DFT results

Ir2Rh (I4/mmm) by HSE → N(E) within ~0.2 eV of E_F 0.728 states/eV per atom, mean magnitude of the group velocity on the Fermi surface 7.941 10⁵ m/s
K3ReC4N4O2 (P-1), point defect N_C^{0} (site 1 of 2), 28-atom simulation cell by GGA-PBEsol (remark: doubtful: the result may have an error that comes from the set-up or the analysis) → maximum local spin moment 0.145 μB